DFT results

the free ion's multiplets predicts that Pr₂ZnSn₄ (space group #62) has a μ_eff (free f ion, 300 K) of 3.6 Bohr magnetons.
the free ion's multiplets predicts that CsSmHgTe₃ (space group #63) has a μ_eff (free f ion, 300 K) of 1.6 Bohr magnetons.